Calculated properties

[DFT (PBEsol)] α-cristobalite SiO2(101) with 4.9 single silanols per nm², band of the Si-O stretch of OH bonded to Si (mixed with the bend of OH bonded to Si; motion of the slab's own bonds; the lower in wavenumber of 2 such; one mode per cell) at the reacting site after the step O-H* + MoOCl4 → O-MoOCl3* + HCl, 1.6 nm² cell (remark: the product may have lower forms): average interatomic distance in the bonds that stretch = 1.643 angstrom